GeNbO₄ (I4₁/amd) | HSE06 (remark: with a line 69% as strong at 209 cm⁻¹) | ω of the strongest Raman mode in HSE06 934 cm-1
Ba₃SiBr₂ (Immm) | r²SCAN+rVV10 | mass per unit volume 4.32 g cm⁻³ | energy relative to competing phases -10 meV/atom | E_coh 3.93 eV/atom | DOS at EF 0.10 per eV per atom
TiOF (Pmmn) | rev-vdW-DF2 | atomic volume 11.6 Å3/atom
In₁₁S₁₆ (P4̄m2) | phonons alone in r²SCAN, at 300 K | electron mean free path λ at 300 K (r2SCAN, with any SOC correction) 4.3 nm | phonon-limited electrical resistivity at 300 K (r2SCAN, including any spin-orbit correction) 170.60 micro-ohm cm
CdInPSe (R3m) | r²SCAN | lattice thermal conductivity along the a axis at 300 K from the Boltzmann transport equation with r2SCAN 11.08 W/(m K) | BTE-calculated b-direction phonon thermal conductivity κph at 300 K in r2SCAN 11.08 W/(m K) | lattice thermal conductivity along the c axis at 300 K (BTE, r2SCAN) 9.82 W/(m K) | thermal-conductivity-weighted median phonon mean free path at 300 K from r2SCAN BTE calculations 167.9 nm | mean κ_lat at 300 K with no phonon–isotope scattering (r2SCAN phonon BTE) 10.84 W/(m K) | Γ_4ph/Γ_total of heat-carrying phonons at 300 K (r2SCAN, BTE) 19.4 %
Hf2S (P63/mmc), (0001) surface | r²SCAN | γ_surf 1.47 J/m^2
LiGa2AsSe2 (I-4m2) | r²SCAN | formation energy -0.84 eV/atom
NiNbSi₂ (P4/nmm) | r²SCAN | calculated Eg 0.00 eV
cobalt diphosphide (CoP₂) (P2₁/c) | r²SCAN | formation energy -0.52 eV/atom
InSbP₄O₁₄ (Pna2₁), (100) slab | r²SCAN | γ_surf 1.03 J/m^2
Ti₃La₂CaSr₂O₁₂ (P1), (100) slab | r²SCAN | γ_surf 1.00 J/m^2
AuRuSc₂ (Fm3̄m) | r²SCAN | net magnetic moment μ 0.00 Bohr magnetons per atom
Ir₂LaAs₂ (P4/nmm) | r²SCAN | phonon-limited resistivity at 300 K along the most conductive direction (r2SCAN) 49.37 micro-ohm cm
pyrite-type CdSe₂ (Pa3̄) | derived from AMSET without the carriers' screening of phonons (r²SCAN's bands fitted to HSE06's, with spin-orbit coupling), and from the phonons' Boltzmann equation (r²SCAN+rVV10) | ZT_max (n-type, T = 600 K, κph scaled from 300 K) 0.76
Mg₂K₂O₃ (P2₁/c), (011) slab | r²SCAN | IP 2.97 eV
La3MoO6 (R-3) | Boltzmann equation in the hybrid HSE06 | mean relative phonon linewidth at 300 K (HSE06) 2.1 %